Calculations on thermal-mode ALD Mo on Mo(110) (precursor: MoF₅, co-reactant: H₂) (doses: 10 Pa for 2 s then 100 Pa for 10 s, with 5 s purges) with a mean-field microkinetic model on RPBE//rev-vdW-DF2 (worse than guessing on published processes) (remark: this model missed its lab check) yield a lower limit of the ALD temperature window (scanned from 50 to 400 °C) of 250 °C and a maximum ALD window temperature in a 50–400 °C scan of 400 °C.